Crystal	Theory	Result
zb-BP layer (thickness d = 12 µm, doping N = 2 × 10¹⁵ cm⁻³)	PBE bands corrected to HSE06 with PBE electron-phonon scattering, in energy-diffusion and device equations	VBR 603 V; critical electric field 0.734 MV/cm
cubic (3C) SiC film 7 microns thick with a dopant density of 1 x 10^16 cm^-3	VASP (mBJ)	VBR 600 V; Eth for impact ionization by holes 3.68 eV
20 µm thick 3C-C layer with a doping concentration of 2 × 10¹⁵ cm⁻³	Quantum ESPRESSO (PBE)	VBR 3590 V; critical electric field 2.42 MV/cm; field at which the electron ionization coefficient α equals 10⁴ cm⁻¹ 5.72 MV/cm